Compound, Symmetry, System, Theory, Remark, Result, experiment
Ir₃LaMg₃Y₂, #38, "(0 1 0) surface plane, film thickness 6.3 Å", PBEsol, -, density of states within about 0.2 eV of the Fermi level 0.526 states/eV per atom, -
Au8Ag, -, "(110) film, about 12 Å thick ({100} on the underlying cubic axes)", HSEsol, -, density of states within about 0.2 eV of the Fermi level 0.265 states/eV per atom, -
PtSe₄Ta₂Te₂, #12, -, r2SCAN+rVV10, -, density of states within about 0.4 eV of the Fermi level 0.168 states/eV per atom; energy of mixing from PtTa2Se6 and PtTa2Te6 in the C2/m structure -7.829 meV/atom, -
NbSnTi₂, #63, "(0 0 1) surface plane, film thickness 7.1 Å", PBEsol, -, density of states within about 0.2 eV of the Fermi level 1.209 states/eV per atom, -
BeP₂, #92, -, MGGAC, -, computed smallest direct gap 2.080 eV, -
Cs₂S₃Si, #12, "neutral S-on-Si antisite defect (SSi), vs. pure elements, 36 atoms/cell", PBEsol, -, defect formation energy 3.6 eV, -
AsBaF, #63, "(1 1 0) surface plane, film thickness 8.5 Å", MS-PBEl, -, computed band gap 0.0 eV, -
Ga₃NPSb, #156, -, LDA, doubtful: it includes the strain energy of another functional's geometry, energy of formation -0.1 eV/atom, -
scheelite-type BaMoO₄, -, "(0 0 1) surface plane, film thickness 9.5 Å", GW (G0W0@r2SCAN), -, computed band gap 7.1 eV, "bulk BaMoO4 (scheelite, I41/a): optical gap 4.3 eV (powder, solid-state synthesis at 900 C, crystallite size 154 nm, UV-Vis absorption)"
Ti5Nb3CN7, Cm, "Mo substituting for Nb (site 2 of 2), 1 in 6", HSE06, -, substitution energy 1.6 eV, -
NaCaTlSn, F-43m, -, r2SCAN+D3(BJ)-ATM, -, volume 27 Å³/atom, -
ordered Zr₀.₅Ti₀.₅N, #164, "neutral Ti-on-Zr antisite defect (TiZr), vs. pure elements, 32 atoms/cell", r2SCAN-L, doubtful: it includes the strain energy of another functional's geometry, defect formation energy 0.1 eV, -
CaIn2TiO6, R3, "neutral O vacancy (3-fold site), 40-atom cell", DD-PBE0, -, computed widest gap near the Fermi level 3.238 eV; computed gap between filled and empty levels 3.238 eV, -
SnTiZr, #189, "(101̄0) surface plane, film thickness 19.3 Å", r2SCAN, -, work function 3.8 eV, -
LiO₈, #2, "substitutional Ca on the Li site (CaLi), substituted fraction x = 1/4", r2SCAN+D3(BJ), "doubtful: a missing or small moment may come from starting with too little spin, or none", substitution energy -2.6 eV, -
SeSiU, #139, -, HSE06, -, largest spin moment on one atom 1.874 μB, -
TaTi3P4, C2, -, r2SCAN, -, density of states within about 0.4 eV of the Fermi level 0.782 states/eV per atom; energy of mixing from TiP and TaP in the I41md structure 27.86 meV/atom, -
C₂SiV, #156, "substitutional P on the Si site (P_Si) (site 2 of 3), substituted fraction x = 1/12", MACE-MPA-0 (machine-learned potential), -, substitution energy 0.5 eV, -
Pd, -, "substitutional Ge dopant (GePd), substituted fraction x = 1/27", PBEsol, -, substitution energy -1.8 eV, -
KNaCd2Sb2, P-3m1, "(11-20) surface, 7.2 Å film", PBEsol, -, surface energy 0.4 J/m2, -
ClFeO₂Sr, #12, "neutral interstitial H atom (Hᵢ), 30 atoms per supercell", LDA+U, not the ground state, net spin moment of the cell 29 μB; largest spin moment on one atom 4.210 μB, -
InAu2Sb, P4/mmm, "(110) surface, 8.4 Å film", r2SCAN, doubtful, density of states within about 0.2 eV of the Fermi level 0.345 states/eV per atom, -
AlCaNi, -, "film with its surfaces parallel to the (010) planes, slab thickness of about 8 Å, indexed in the ordered cell, Ni atoms nearest the surface replaced with Pt", HSE06, -, density of states within about 0.2 eV of the Fermi level 0.335 states/eV per atom, -
BaGa₂Ge₂, #164, -, BEEF-vdW, doubtful: it includes the strain energy of another functional's geometry, energy of formation -0.3 eV/atom, -
Sr2ScPt4Zn3, C222, "Cu substituting for Zn (5-fold site), 1 in 9", HSE06, -, density of states within about 0.4 eV of the Fermi level 0.354 states/eV per atom, -
MgIn3Sn2, Cmmm, "(010) surface, 21.4 Å film", r2SCAN+SOC, -, work function 4.2 eV, -
CdInPSe, #160, -, M06-HF, -, computed band gap 6.0 eV, -
C₂GaV₃, #194, -, LDA, -, density of states within about 0.4 eV of the Fermi level 0.561 states/eV per atom, -
L12 TaIr3, Pm-3m, "(311) surface, 5.9 Å film", r2SCAN, -, work function 4.7 eV, -
AuGaSrZn₂, #107, "neutral Zn monovacancy (VZn), vs. pure elements, 25 atoms/cell", SevenNet-l3i5 (machine-learned potential), -, defect formation energy 0.7 eV, -
AlCuTe₂, #122, "substitutional Li on the Cu site (LiCu), substituted fraction x = 1/8", r2SCAN, -, substitution energy -1.6 eV, -
In₅ScZr₄, #123, "(1 1 0) surface plane, film thickness 8.8 Å", HSE03, -, computed band gap 0.0 eV, -